DFT results

- PtAg (R-3m): EAM (force field) volume 15.7 Å³ per atom
- InGa3P3As (R3m, rhombohedral): PBEsol volume 22.0 Å³ per atom
- Hf3GaO (Cmcm, orthorhombic): SOGGA volume 15.8 Å³ per atom
- LuScC3N6 (R3, rhombohedral): PET-OMAD-S (machine-learned potential) volume 14.1 Å³ per atom